First-principles data

reaction Al(N(CH3)2)(iPr-amd)* → Al(iPr-amd)* + N(CH3)2* on Al/Cu-terminated η2-CuAl(001) (axes b < c < a), iPr-amd: N,N'-diisopropylacetamidinate
functional: r²SCAN+rVV10//rev-vdW-DF2
remark: this method puts whole depositions too far uphill
Δ<sub>r</sub>E for separately adsorbed species: 0.75 eV

cobalt (Co) (Fm-3m, No. 225), (221)-oriented surface, miscut from (111), without reconstruction
functional: r²SCAN+rVV10 on rescaled PBEsol geometries
remark: not checked against measurements
electron work function: 4.76 eV
measured: Co (fcc, Fm-3m): work function = 5 eV

one argon atom introduced into the amorphous Ti<sub>37</sub>Al<sub>27</sub>C<sub>36</sub> structure, in one cell, at the most stable site, with nearby atoms Al 2.72, Ti 2.78, Ti 2.90, C 2.94, Al 3.07, C 3.08, C 3.08, Ti 3.22, Ti 3.55 Å away, without zero-point energy
functional: PBEsol on rescaled r²SCAN geometries
remark: not checked against measurements; a site's energy may be too low, if the glass itself settled; a most stable site has a host atom moved to another place, and a lower one may have been missed; a learned potential made the glass
solution energy of argon at the most stable site per atom, w.r.t. Ar gas: 3.77 eV

decomposition of CH<sub>2</sub>CHCHC* into CHCHCHC* and H* over Ni/Si-terminated NiSi(010) (lattice constants ordered b < a < c)
functional: optB88-vdW//rev-vdW-DF2
remark: the same calculation in rev-vdW-DF2 missed its lab check
barrier height from the adsorbed reactant to the transition state: 0.94 eV